Computed values

AlZn4Cu5 (space group R-3m)
functional: r2SCAN
shear modulus G: 46 GPa
Young's modulus of elasticity: 123 GPa

TaRe2B (space group I-4)
functional: r2SCAN
shear modulus G: 108 GPa
Young's modulus of elasticity: 291 GPa

ordered GeSe0.875S0.125 (space group P-1)
functional: r2SCAN+rVV10
shear modulus G: 20 GPa
Young's modulus of elasticity: 50 GPa

Ba3Mg6Bi5Sb (space group P-3m1)
functional: r2SCAN
shear modulus G: 25 GPa
Young's modulus of elasticity: 60 GPa

PdIr3O8 (space group Cmmm)
functional: r2SCAN
shear modulus G: 86 GPa
Young's modulus of elasticity: 233 GPa

ordered W0.5Mo0.5Si2 (space group P4/mmm)
functional: r2SCAN
shear modulus G: 203 GPa
Young's modulus of elasticity: 469 GPa

MoSr3O6 (space group P2_1/c)
functional: r2SCAN
shear modulus G: 53 GPa
Young's modulus of elasticity: 135 GPa

BiIn2Cs4Sb3 (space group Cmcm)
functional: r2SCAN+rVV10
shear modulus G: 8 GPa
Young's modulus of elasticity: 21 GPa